DFT results

compound; space group; case; theory; remark; A_iso(⁵¹V) [MHz]; A_dip(⁵¹V) (A∥ = A_iso + 2A_dip) [MHz]
4H-SiC; P63mc; S on C's site next to vanadium (V, which isn't a vacancy) on Si's site, 4H polytype, charge +2, spin 1/2, on the quasi-cubic site of C and the quasi-cubic site of Si, about Cs symmetry, nucleus: V with 4 C at 1.88 to 2.33 Å, 1 S at 2.38 Å and 1 Si at 2.61 Å, part of the defect and with the most spin; DD-PBE0 on HSE06 geometries; "transition-metal guests' couplings missed their lab check; the orbital term is left out, and may be large"; -110; -85.6